First-principles data

| Formula | Symmetry | System | lab value | Theory | Remark | Result |
|---|---|---|---|---|---|---|
| Ni₂AgCu₅ | C2/m | -1% biaxial strain in the (010) plane | - | DFT-PBEsol | - | longest distance from Cu to its first shell of neighbours 2.637 Å; strain normal to the (010) plane 1.002 % |
| Pb₂ScBiO₆ | R3̄ | - | - | RPA@r²SCAN | - | energy of formation -1.78 eV per atom |
| Ca₂Al₂Te₅ | P3̄m1 | - | - | MN15-L | - | calculated band gap 1.03 eV |
| Co7Ni2Cu | P3m1 | at 8 GPa | - | EAM (force field) | - | volume 10.7 Å³ per atom |
| LaRu2Zn2C | P4/mmm | - | - | PET-OMat-S (machine-learned potential) | - | volume 16.1 Å³ per atom |
| AgCuBi | I4/mmm | -2.4% uniaxial strain along [100] | - | TPSS | - | density of states within about 0.2 eV of the Fermi level 0.415 states/eV per atom |
| β-B₂O₃ | Cmc2₁ | - | B2O3 (phase not stated): band gap 9.0 eV | DFT-PBEsol | - | calculated band gap 8.37 eV |
| Cu₄Al₃ | C2/m | - | - | PET-MAD-S 1.6 (machine-learned potential) | doubtful: it relaxed to a cell whose proportions differ from the given one's by over 8%; without LO-TO splitting | top optical phonon 335 cm⁻¹ |
| Sn₃Ge₁₂Pb | P3m1 | -1% uniaxial strain along [11-20] | - | DFT-r2SCAN | - | lattice constant a 4.189 Å; lattice constant c 27.58 Å; density 5.726 g/cm³; mean distance to the nearest neighbour 2.522 Å; shortest distance from Pb to its first shell of neighbours 2.645 Å; longest distance from Pb to its first shell of neighbours 2.700 Å |
| CdTaNi₂ | P4/mmm | - | - | DFT-PBEsol | - | volume 14.6 Å³ per atom |
| Fe6GaTl | P4/mmm | -0.75% biaxial strain in the (001) plane | - | DFT-PBEsol | - | volume 12.6 Å³ per atom |
| Hg₄SSeTe₂ | I4̄ | +1.6% biaxial strain in the (100) plane | - | N12 | - | volume 31.6 Å³ per atom |